Simulation summary

a free-standing (211) film of 5 cation layers cut from antipolar orthorhombic (Pbca) Hf0.5Zr0.5O2, indexed on a 10.0 × 5.2 × 5.1 Å cell, Hf and Zr in alternate planes, with 4 × (O replaced by NH) on each face per 90 Å² cell by r²SCAN+rVV10 (remark: not checked against measurements; sensitive to the arrangement of H) => relaxation of the metal-layer spacing d_1,2 compared with the bulk crystal (first layer on the side with the higher vacuum energy level) -0.4 %, relaxation of the metal-layer spacing d_2,3 compared with the bulk crystal (first layer on the side with the higher vacuum energy level) 0.2 %, relaxation of the metal-layer spacing d_3,4 compared with the bulk crystal (first layer on the side with the higher vacuum energy level) 0.2 %, relaxation of the metal-layer spacing d_4,5 compared with the bulk crystal (first layer on the side with the higher vacuum energy level) -0.3 %
a free-standing (010) film of 6 cation layers cut from monoclinic (P21/c) ZrO2, at +3% biaxial strain, bare by r²SCAN+rVV10 (remark: this method missed its lab check) => (d_1,2 − d_bulk)/d_bulk for cation planes numbered from the surface (mean over both sides of the slab) -7.6 %, (d_2,3 − d_bulk)/d_bulk for cation planes numbered from the surface (mean over both sides of the slab) 2.7 %, (d_3,4 − d_bulk)/d_bulk for cation planes numbered from the surface (mean over both sides of the slab) -0.4 %
slab model of the antipolar orthorhombic Pbca HfO2 (010) surface (free-standing, 6 cation layers), indexing cell 10.0 × 5.2 × 5.0 Å, biaxial strain: -1.5%, adsorbates: none by r²SCAN+rVV10 (remark: this method missed its lab check) => (d_1,2 − d_bulk)/d_bulk for cation planes numbered from the surface (mean over both sides of the slab) 1.5 %, (d_2,3 − d_bulk)/d_bulk for cation planes numbered from the surface (mean over both sides of the slab) 0.5 %, (d_3,4 − d_bulk)/d_bulk for cation planes numbered from the surface (mean over both sides of the slab) -0.4 %
free-standing (100)-cut membrane of rutile-structured TiO2 (P42/mnm) comprising 6 cationic layers, 2×2 lateral cell, per face 1 × 3 O taken out and 1 × 2 N put in their place, per 54 Å² cell by r²SCAN+rVV10 (remark: not checked against measurements) => relaxation of the metal-layer spacing d_1,2 compared with the bulk crystal (first layer on the side with the higher vacuum energy level) 0.2 %, relaxation of the metal-layer spacing d_2,3 compared with the bulk crystal (first layer on the side with the higher vacuum energy level) 2.0 %, relaxation of the metal-layer spacing d_3,4 compared with the bulk crystal (first layer on the side with the higher vacuum energy level) 0.0 %, relaxation of the metal-layer spacing d_4,5 compared with the bulk crystal (first layer on the side with the higher vacuum energy level) 1.7 %, relaxation of the metal-layer spacing d_5,6 compared with the bulk crystal (first layer on the side with the higher vacuum energy level) 0.2 %